First-principles data

Crystal	Symmetry	System	Method	Result
monoclinic MoPAs	Cm	+1.6% uniaxial strain parallel to [100]	GGA-PBEsol	volume 15.6 Å³/atom
cubic MnPd2Sb	Pm-3m	-	GGA-PBE	bulk modulus 120 GPa
tetragonal Hf3CN2	I4/mmm	-	GGA-PBEsol	calculated band gap 0.00 eV
tetragonal Hf3ZrO8	P-42m	-	SevenNet-l3i5 (machine-learned potential)	energy relative to the Amm2 order -0.692 meV/atom
ZrP2S6	Fdd2	+1.2% biaxial strain in the (100) plane	GGA-PBE	mean electron mass 1.55 m_e
tetragonal LiBiTa2N4	I-4m2	-	GGA-PBEsol	volume 11.6 Å³/atom
cubic CoFe	Pm-3m	-	EAM (force field)	shear modulus (Hill average) 68.36 GPa; Young's modulus (Hill average) 182.9 GPa; energy relative to the P-6m2 structure -26.84 meV/atom; Poisson's ratio (Hill average) 0.338; longitudinal speed of sound in a polycrystal 5.771 km/s; transverse speed of sound in a polycrystal 2.856 km/s
orthorhombic RuCo3Si8	Cmmm	-0.75% equibiaxial strain in (001)	GGA-PBEsol	lattice constant a 7.520 Å; lattice constant b 10.86 Å; lattice constant c 3.814 Å; density 5.357 g/cm³; mean distance to the nearest neighbour 2.302 Å; shortest distance from Ru to its first shell of neighbours 2.402 Å